Simulation summary

| Compound | Space group | System | Method | Remark | Result |
|---|---|---|---|---|---|
| zinc-blende boron phosphide | - | yttrium-on-boron substitution, neutral, Y relaxed off-center, defect concentration 1 × 10²⁰ cm⁻³ | PBEsol (partly with r²SCAN force constants) + T-matrix and Boltzmann transport | the same calculation in r2SCAN missed its lab check; may not be converged in the phonon mesh; from a small supercell, whose images affect the defect strongly | relative reduction in κph (300 K) 78 %; thermal resistivity increment ΔW (300 K) 7.3 m K/kW |
| zinc-blende Ge0.5Si0.5 | - | tin-on-silicon substitution, ordered cell, neutral defect density 1e20 cm⁻³ | PBEsol (partly with r²SCAN force constants) + T-matrix and Boltzmann transport | the same calculation in r2SCAN missed its lab check; the real, disordered material conducts heat much less well | relative reduction in κph (300 K) 55 %; thermal resistivity increment ΔW (300 K) 11 m K/kW |
| zincite (zinc oxide) | - | interstitial copper atom, charge state +1, free-carrier scattering neglected, defect concentration 1 × 10²⁰ cm⁻³, directionally averaged | HSE06 (partly with r²SCAN force constants) + T-matrix and Boltzmann transport | the same calculation in r2SCAN missed its lab check on dopants that give free carriers; the defect's scattering is probably a little low | relative reduction in κph (300 K) 39 %; thermal resistivity increment ΔW (300 K) 12 m K/kW |
| carbon | Fd-3m | interstitial zinc atom, q = -1, S = 1/2, n_def = 1 × 10²⁰ cm⁻³, no scattering by free electrons or holes | HSE06 (partly with r²SCAN force constants) + T-matrix and Boltzmann transport | the same calculation in r2SCAN missed its lab check on dopants that give free carriers; leaves out scattering by the defect's spin or reorientation; from a small supercell, whose images affect the defect strongly | relative reduction in κph (300 K) 81 %; thermal resistivity increment ΔW (300 K) 1.6 m K/kW |
| indium gallium zinc oxide | R3m | beryllium-on-zinc substitution, ordered supercell, charge state 0, 1E+20 defects/cc, isotropic average | HSE06 (partly with r²SCAN force constants) + T-matrix and Boltzmann transport | the same calculation in r2SCAN missed its lab check; the real, disordered material conducts heat much less well; probably a little high, from the phonon mesh | relative reduction in κph (300 K) 9.6 %; thermal resistivity increment ΔW (300 K) 4.2 m K/kW |
| zinc-blende gallium phosphide | - | sodium-on-gallium substitution, defect charge -2, concentration 1e20 cm⁻³, carrier-phonon scattering not included | HSE06 (partly with r²SCAN force constants) + T-matrix and Boltzmann transport | the same calculation in r2SCAN missed its lab check on dopants that give free carriers; the defect's scattering is probably a little low | relative reduction in κph (300 K) 69 %; thermal resistivity increment ΔW (300 K) 19 m K/kW |
| bixbyite In2O3 | Ia-3 | vacancy on O's site, neutral, 1e20 defects/cm³ | PBEsol (partly with r²SCAN force constants) + T-matrix and Boltzmann transport | the same calculation in r2SCAN missed its lab check; a lower structure may have been missed; this charge state may not be the stable one | relative reduction in κph (300 K) 30 %; thermal resistivity increment ΔW (300 K) 34 m K/kW |
| β-silicon nitride | P6_3/m | interstitial hydrogen atom, charge state -1, free-carrier scattering neglected, defect concentration 1 × 10²⁰ cm⁻³, directionally averaged | PBEsol (partly with r²SCAN force constants) + T-matrix and Boltzmann transport | the same calculation in r2SCAN missed its lab check on dopants that give free carriers; the defect's scattering is probably a little low; this method makes the pure crystal's conductivity far too high; a defect's relative effect may be much too large | relative reduction in κph (300 K) 31 % |
| 4H-silicon carbide | P6_3mc | oxygen-on-carbon substitution, 4H stacking, hexagonal C position, uncharged defect, O relaxed off-centre, N_def = 1·10²⁰ cm⁻³, orientation-averaged | r²SCAN + T-matrix and Boltzmann transport | this method missed its lab check; rough, as a distortion around the defect is nearly unstable | relative reduction in κph (300 K) 73 %; thermal resistivity increment ΔW (300 K) 6.3 m K/kW |
| β-Ga2O3 | C2/m | vacancy on O's site, threefold (two octahedral Ga neighbors) O site, charge +2, no free-carrier scattering, 1e20 defects/cm³, averaged over directions | HSE06 (partly with r²SCAN force constants) + T-matrix and Boltzmann transport | the same calculation in r2SCAN missed its lab check on dopants that give free carriers; the defect's scattering is probably a little low; probably a little high, from the phonon mesh; a lower structure may have been missed; this charge state may not be the stable one | relative reduction in κph (300 K) 29 %; thermal resistivity increment ΔW (300 K) 25 m K/kW |
| rock-salt magnesium oxide | - | germanium-on-magnesium substitution, charge state 0, 1×10²⁰ defects per cm³ | HSE06 (partly with r²SCAN force constants) + T-matrix and Boltzmann transport | the same calculation in r2SCAN missed its lab check | relative reduction in κph (300 K) 23 %; thermal resistivity increment ΔW (300 K) 5.6 m K/kW |
| monoclinic hafnium oxide | P2_1/c | tungsten-on-hafnium substitution, charge state +2, free-carrier scattering neglected, defect concentration 1 × 10²⁰ cm⁻³, directionally averaged | PBEsol (partly with r²SCAN force constants) + T-matrix and Boltzmann transport | the same calculation in r2SCAN missed its lab check on dopants that give free carriers; the defect's scattering is probably a little low; the change in the bonds probably reaches beyond the atoms calculated; the host's anharmonic force constants fit less well than usual | relative reduction in κph (300 K) 7.5 %; thermal resistivity increment ΔW (300 K) 6.2 m K/kW |
| zinc-blende aluminum phosphide | - | tungsten-on-aluminum substitution, defect charge +1, spin moment 2 μB, concentration 1·10²⁰ cm⁻³, neglecting scattering by free electrons and holes | r²SCAN + T-matrix and Boltzmann transport | this method missed its lab check on dopants that give free carriers; the defect's scattering is probably a little low; leaves out scattering by the defect's spin or reorientation | relative reduction in κph (300 K) 65 %; thermal resistivity increment ΔW (300 K) 18 m K/kW |
| c-boron arsenide | - | indium-on-boron substitution, charge state 0, 1×10²⁰ defects per cm³ | r²SCAN + T-matrix and Boltzmann transport | this method missed its lab check | relative reduction in κph (300 K) 91 %; thermal resistivity increment ΔW (300 K) 6.9 m K/kW |
| alpha-alumina | - | lead-on-aluminum substitution, charge state +1, free-carrier scattering neglected, defect concentration 1 × 10²⁰ cm⁻³, directionally averaged | PBEsol (partly with r²SCAN force constants) + T-matrix and Boltzmann transport | the same calculation in r2SCAN missed its lab check on dopants that give free carriers; the defect's scattering is probably a little low; may not be converged in the phonon mesh | relative reduction in κph (300 K) 34 %; thermal resistivity increment ΔW (300 K) 14 m K/kW |
| diamond cubic silicon | - | interstitial chromium atom, defect charge +1, spin moment 5 μB, concentration 1·10²⁰ cm⁻³, neglecting scattering by free electrons and holes | HSE06 (partly with r²SCAN force constants) + T-matrix and Boltzmann transport | the same calculation in r2SCAN missed its lab check on dopants that give free carriers; leaves out scattering by the defect's spin or reorientation | relative reduction in κph (300 K) 47 %; thermal resistivity increment ΔW (300 K) 5.2 m K/kW |